[SCAN] LiNbO3-type MgTiO3 in R3c: calculated Eg^dir = 4.079 eV; vs observed: MgTiO3 (geikielite, R-3): band gap 3.7 eV
[SCAN] SnO2 in Cc, no. 9: calculated Eg^dir = 2.618 eV; vs observed: SnO2 (P42/mnm): band gap 3.5 eV (approximate)
[HSE06@PBE] KBiHf2O6 in Pmm2, +3% uniaxial strain along [010]: calculated Eg^dir = 4.786 eV
[GGA-PBE] Al2ScYN4 in R-3m, no. 166: calculated Eg^dir = 1.237 eV
[HSE06@PBE] AlGa2BN4 in Cm, no. 8: calculated Eg^dir = 3.936 eV
[LDA] Zr2HfS6 in P-3m1, no. 164: calculated Eg^dir = 1.386 eV
[B3PW91] ordered Ge0.75Si0.25 in P3m1, no. 156, (0001) plane strained biaxially by -1.5%: calculated Eg^dir = 1.322 eV
[GW (G0W0@PBE)] SrMgSe2 in R-3m: calculated Eg^dir = 3.593 eV
[HSE06@PBE] AlAs, (111) plane strained biaxially by +1%: calculated Eg^dir = 2.340 eV; vs observed: unstrained AlAs (zincblende, F-43m): smallest direct gap 3.1 eV (low temperature)
[r²SCAN] BeHg2Zn2Te5 in R3m: calculated Eg^dir = 0.375 eV
[HSEsol] MgLi6Cl8 in Fm-3m, no. 225: calculated Eg^dir = 7.688 eV
[HSE] ordered BaZr0.5Ti0.5O3 in Fm-3m, no. 225, at 10 GPa: calculated Eg^dir = 3.881 eV